[HSE06 on r2SCAN geometries] a-InGaZnO (In:Ga:Zn = 3:1:2), O atom (bonded to 2 In and 2 Zn; 2.97 Å from the defect) at interstitial H (charge -1; as a hydroxyl; nearest metals In at 2.5 Å, In at 2.6 Å, Zn at 2.6 Å, Zn at 2.7 Å and Zn at 2.7 Å) (remark: such values missed their lab check; a learned potential made the glass; metals trap two of the electrons, and in HSE06 such forms are almost never as stable as charge +1; includes a lasting rearrangement of the glass): ¹⁷O quadrupole coupling constant (C_Q) = -2.85 MHz
[r2SCAN+rVV10] Ta adatom on a free-standing 1H-MoS2 monolayer with a single top-side S vacancy, biaxially stretched by 2%, adsorbed state reached from the upper face, periodic substrate layer of 80 atoms: highest occupied eigenvalue aligned to the electrostatic vacuum potential on the atom's side = -4.87 eV, E_LUMO vs. vacuum level on the side with the atom = -4.55 eV
[DFT (r2SCAN)] a-In-Ga-O (cation ratio In:Ga = 2:1), O atom (bonded to 2 In and 1 Ga; 3.53 Å from the defect) at interstitial H (charge -1; as H on metal; nearest metals Ga at 1.7 Å, In at 1.9 Å, Ga at 3.0 Å, In at 3.2 Å and In at 3.4 Å) (remark: such values missed their lab check; a learned potential made the glass; the structure isn't a minimum in HSE06; usually not the lowest form at this charge): ¹⁷O quadrupole coupling constant (C_Q) = 4.64 MHz, EFG asymmetry parameter η = 0.43
[harmonic transition-state theory on r2SCAN+rVV10//rev-vdW-DF2] elementary step MoF5* + SiI3* → MoF4* + SiFI3* on Si-terminated Mo5Si3(110) (remark: the same calculation in rev-vdW-DF2 missed its lab check on barriers; a lower minimum than the products' lies just after the saddle): log10 kb (s⁻¹ per site, unit coverages) at 300 °C = 10.9
[r2SCAN-D4//ωB97X-D3(BJ)] the gas-phase dissociative electron attachment e⁻ + MoCl5(hmds) → MoCl5 + hmds⁻, hmds: bis(trimethylsilyl)amido (remark: not checked against measurements): thermochemical onset at 0 K = -1.04 eV
[r2SCAN+rVV10 on rev-vdW-DF2 geometries] pristine Rh(111), ordered monolayer of the carboxylic acid C12H22O2 (R-COOH → RCOO* + ½ H2, R = undec-10-enyl), 5.36 molecules per square nanometre, with 1 in the computational cell (remark: not checked against measurements): energy of reaction per attached molecule starting from the unfunctionalised substrate and the gas (negative if downhill) = -1.79 eV, work function of the surface without the monolayer = 5.25 eV
[DFT (PBEsol)] W at the coherent interface of Ir(111) with Ru(0001), one solute atom per 0.77 nm², matched at 1:1 surface cells, rotated by 0°, Ru strained by 0.5% and 0.5% (remark: not checked against measurements; an idealized interface, with no sites tried inside the Ru): segregation energy at the preferred site with respect to the substitutional position in bulk Ir (negative = exothermic) = 0.16 eV
[r2SCAN on r2SCAN+rVV10 geometries] Si(100)-(2×1), with one F on each dimer atom, C atom (in C6H15O3Si; bonded to 3 H and C; one of 3 alike) of reacted Si(OEt)4 (split into C6H15FO3Si (with F from the slab, with no bond to the surface) and C2H5O (on Si)), coverage 0.85 per nm² (remark: other products may be lower): C Bader charge (ground state) = 0.03 e, Q_Bader of C (final state, incl. core-hole charge) = -1.10 e, ΔN_Bader of the adsorbate (core-hole state minus ground state, overestimates charge transfer) = 0.06, max–min spread in initial-state C 1s chemical shifts among like atoms = 0.15 eV
[PBEsol on HSE06 geometries] HfO2 in #29, yttrium-for-hafnium substitution next to an yttrium-for-hafnium substitution (YHf–YHf), charge -1, spin 1/2, about C1 symmetry, nucleus: Hf with 7 O at 2.03 to 2.28 Å, 4.51 Å from the atom with the most spin (remark: this charge is never the stable one; the electron may be partly the host's own): integrated spin magnetization in the atom's Voronoi volume = 0.001 electrons
[HSEsol] alpha-Al2O3 in #167, germanium-for-aluminum substitution next to a magnesium-for-aluminum substitution (GeAl–MgAl), lowest-energy structure taken separately for each charge (remark: the pair may not be bound; not checked against measurements): defect relaxation volume in charge state -2 at EF = E_VBM = 16.7 Å³, charge-state -2 relaxation volume, Fermi level pinned to the conduction band edge = 0.8 Å³, formation energy shift per percent of tensile biaxial (001) strain, q = -2, at EF = EV = -704 meV/%, dE_f/dε for uniaxial stress ∥ [100] (ε > 0 in tension, q = -2, EF = E_VBM, min. over orientations) = -272 meV/%, strain coefficient of the formation energy (tension positive) for uniaxial loading along [100] with free lateral relaxation, most positive over orientations, charge -2, Fermi level at EV = -232 meV/%
[LAK on r2SCAN geometries] a-Ga-Zn-O (cation ratio Ga:Zn = 5:1), O atom (neighbours Ga at 1.82 Å (which has 3 O), Ga at 1.91 Å (5 O), Zn at 1.97 Å (5 O); 2.67 Å from the defect) at an O vacancy with one H 2.5 Å away (charge 0; as H on metal; the missing O was bonded to 2 Ga and 1 Zn; the metals nearest to the vacant site are Ga at 1.7 Å, Ga at 1.8 Å, Zn at 2.4 Å, Ga at 2.9 Å and Ga at 3.1 Å) (remark: not checked against measurements; a learned potential made the glass; this form is never the stable one in HSE06): isotropic component of the ¹⁷O hyperfine tensor = -30.2 MHz, principal ¹⁷O HFCC (smallest in magnitude) = -18.0 MHz, principal ¹⁷O HFCC (middle in magnitude) = -18.4 MHz, principal value of A(¹⁷O) with the largest magnitude = -54.2 MHz
[HSE06-D3(BJ)//r2SCAN+rVV10] CuCl2(001) slab, reaction Cu* + 2 Cl* + 2 Htfac(g) → Cu vacancy + Cu(tfac)2(g) + 2 HCl(g) (tfac = trifluoroacetylacetonate) at a top Cu atom (originally bonded to 4 Cl), 1.67 nm² surface cell (remark: r2SCAN+rVV10 missed its lab check on which materials etch; a lower magnetic state may exist; its electronic state is in doubt): total reaction energy per atom removed = 3.27 eV
[rev-vdW-DF2 with HSE06 band edges] Ga3AlP4 in P-43m, Pd on Ga's site, an ordered alloy, with the pure elements as reservoirs (remark: not checked against measurements): formation energy with the Fermi level at midgap = 2.08 eV, most stable charge state with the Fermi level at midgap = -1 e
[DFT (r2SCAN)] polar orthorhombic (Pca21) Hf0.5Zr0.5O2 with Al on 3.12% of the cation sites, Sc on 3.12% of the cation sites and compensating vacancies on 1.56% of the O sites, stress-free, one quasi-random Hf15Zr15AlScO63 cell, uniform polarization reversal with the polar and spacer layers swapping roles (remark: the same calculation in r2SCAN+rVV10 missed its lab check; another path to the same state is lower; real films switch at far lower fields): forward-switching intrinsic Ec, from the steepest gradient of the energy–polarization path = 12.6 MV/cm, intrinsic coercive field for backward switching, from the steepest slope of the energy path = 9.1 MV/cm
[DFT (r2SCAN)] wurtzite BeO in P63mc, Ni migration by the interstitial mechanism, path: the lowest for long-range travel within one plane, charge 0 (remark: a rival form or path lies close; not checked against measurements): migration barrier at a hydrostatic volumetric strain of -1.5% = 0.463 eV, migration barrier at a hydrostatic volumetric strain of +1.5% = 0.458 eV, activation energy for migration under -2% biaxial strain in the (001) plane = 0.480 eV, activation energy for migration under +2% biaxial strain in the (001) plane = 0.395 eV, diffusion barrier for the most favourable orientation under uniaxial [100] loading, strain -1% = 0.382 eV, diffusion barrier for the most favourable orientation under uniaxial [100] loading, strain +1% = 0.411 eV
[r2SCAN+rVV10] C2H4 adsorption on GaN(0001) covered by OH on 0.75 and H2O on 0.25 of the top Ga atoms, associative (non-dissociative) adsorption at 0.95 nm⁻² (remark: not checked against measurements; the slab has an unscreened polarization field; the surface is metastable, as it has a lower form): adsorption energy E_ads (negative = exothermic) = -0.29 eV
[DFT (r2SCAN)] ZnTe, germanium-for-zinc substitution (GeZn), M_tot = 0 μ_B at q = +2, M_tot = 1 μ_B at q = +1 (remark: such barriers missed their lab check, and real ones can be far lower): Marcus barrier for electron capture in charge state +2 = 1.58 eV, ΔEb for hole capture, q = +1 (classical, from potential energy curves along the configuration coordinate) = 0.00 eV, nonradiative hole capture barrier in the Marcus approximation, charge state +1 before capture = 0.00 eV
[r2SCAN+rVV10 with HSE06 band edges] Ge4SeS3 in P-1, P on Ge's site, an ordered alloy, on the 2i site with 2 S + 1 Se neighbours at a mean 2.47 Å (remark: this method missed its lab check): most positive stable charge state = 1 e, lowest thermodynamically stable charge state = -1 e
[r2SCAN+rVV10] a shorted capacitor of tetragonal (P4mm) PbZr0.5Ti0.5O3 (001) between Rh(001) electrodes, 16 cation planes thick, ending in (Zr,Ti)O2 below and PbO above, ordered alloy, fcc Rh strained to fit the film, single domain, polarized toward the top interface, planes counted from the interface that the polarization points away from (remark: not checked against measurements; the electrode is strained by up to 6.0%): out-of-plane polar shift between the cation and anion sublattices at cation layer 1 = 0.33 Å, out-of-plane polar shift between the cation and anion sublattices at cation layer 2 = 0.45 Å, out-of-plane polar shift between the cation and anion sublattices at cation layer 3 = 0.36 Å, out-of-plane polar shift between the cation and anion sublattices at cation layer 4 = 0.47 Å, out-of-plane polar shift between the cation and anion sublattices at cation layer 5 = 0.35 Å, out-of-plane polar shift between the cation and anion sublattices at cation layer 6 = 0.47 Å
[DFT (PBEsol)] Hf at the Mo(110)/TaN(0001) coincidence interface with Ta-terminated WC-type TaN, 1 solute per 1.05 nm², 15:14 surface unit cell match, twist angle 0.4°, TaN strain 1.4% and -0.7% (remark: not checked against measurements; an idealized interface, with no sites tried inside the TaN): segregation energy at the preferred site with respect to the substitutional position in bulk Mo (negative = exothermic) = 0.10 eV
[hybrid DFT (HSE06)] Ge dangling bond with O_3 back-bonding and an added F, near the GeO2-on-Ge(001) interface, d_int = 3.6 Å (in a-GeO2, from interface #2) (remark: one site in one model; shallow levels aren't counted; a lower structure may be missing): q for all EF within the Ge band gap = 0.00 e
[rev-vdW-DF2] H out-diffusion at the Al/Ru-terminated RuAl(110) surface, H areal density 1.3 nm⁻², from the energetically preferred site 2.15–4.3 Å below the surface to that in the top 2.15 Å (remark: not checked against measurements): overall barrier height excluding zero-point energy = 0.23 eV, shift in activation energy due to zero-point vibrations = -0.06 eV, frequency factor at 300 °C = 1.1e+13 s⁻¹
[TASK] O interstitial near the HfO2/GaN(0001) interface, 3.5 Å deep in amorphous HfO2, from the Ga-face GaN(0001) interface (no. 1), bonded to 3 Hf and 1 O (charge 0) or to 4 Hf (charge -2) (remark: one site in one model; shallow levels aren't counted; includes a wider rearrangement of the stack): stable charge state at the VBM of GaN = 0.00 e, charge state with the lowest formation energy for EF at the CBM of GaN = -2 e
[r2SCAN+rVV10] initially bare rutile GeO2(110) surface at HCl coverage of 2.8 nm⁻², 1.07 nm² surface cell (remark: sensitive to the slab's thickness): vacuum-referenced VBM of the slab's upper half = -8.24 eV, LUMO level of the upper half of the slab relative to vacuum = -5.00 eV